Simulation summary

compound  system  method  remark  result
iPrOH adsorbed on bare Si0.5Ge0.5(100), with buckled dimers (p(2×2))  non-dissociative adsorption, θ = 0.82 nm⁻²  r2SCAN+rVV10  one random arrangement of the alloy  shortest bond from adsorbate O to surface Si 1.89 Å; largest Δr(C–O) upon adsorption 0.081 Å; largest change in C-C bond length on adsorption -0.016 Å; largest Δr(O–H) upon adsorption 0.014 Å
atomic O on TaSi$_2$(10$\bar{1}$2), Si termination, precovered by 5.9 O per nm²  slab area 1.53 × 10⁻¹⁴ cm² per cell  rev-vdW-DF2  the surface itself rearranges  shortest O–Si bond length between adsorbate and surface 1.65 Å